[r²SCAN] trigonal CaN2Zn2 (space group P-3m1, no. 164): net spin moment = 0.00 Bohr magnetons per atom
[r²SCAN+rVV10] monoclinic Co6Fe (space group C2/m, no. 12): net spin moment = 2.04 Bohr magnetons per atom
[r²SCAN] cubic BIr6Sc2 (space group Fm-3m, no. 225): net spin moment = 0.00 Bohr magnetons per atom
[r²SCAN+rVV10] CaHg2Te3 (space group Cc): net spin moment = 0.00 Bohr magnetons per atom